PBE predicts that cubic YSb4Te3 (space group Pm-3m) (wavelength: 532, thickness: 10) has a lowest principal plasma energy of 8.10 eV and a hyperbolic bandwidth of 0.00 eV. r2SCAN predicts that orthorhombic RuSc2LiC4 (space group Immm) has a calculated band-gap energy of 0.00 eV.